r2SCAN ΔSCF on r2SCAN+rVV10 geometries run on CoSi2(111) (bare, Si-Co-Si termination), surface Co atom (bonded to 7 Si, and to C of the adsorbate; 0.4 Å below the adsorbate-free surface's top heavy atom) beside reacted EtCOOH (split into C3H5O (on Co and Si) and OH (on Si)), at a coverage of 0.91/nm² (remark: its lab check passed, but had no case like this; its calibration, in a metal, may not carry over; other products may be lower) finished: Co 2p3/2 core-electron binding energy (CEBE) from EF on a scale anchored to one measured line = 778.94 eV
r2SCAN ΔSCF on r2SCAN+rVV10 geometries run on bare Co(0001), surface Co atom (bonded to 9 Co, and to 2 C of the adsorbate; 0.1 Å above the adsorbate-free surface's top heavy atom) beside the adsorbed product of the step aniline → NHPh* + H* (aniline dissociates at a bond to H), coverage 1.19 per nm² (remark: its lab check passed, but had no case like this; its calibration, in a metal, may not carry over; the product may have lower forms; about the mean of a spin-split line) finished: Co 2p3/2 core-electron binding energy (CEBE) from EF on a scale anchored to one measured line = 778.37 eV